Mn4Co3Ni (Fmm2) was studied in BLYP (remark: doubtful: it includes the strain energy of another functional's geometry), where its ΔH_mix relative to MnCo (Pmma) and MnNi (Pmma) equals 10.08 meV/atom.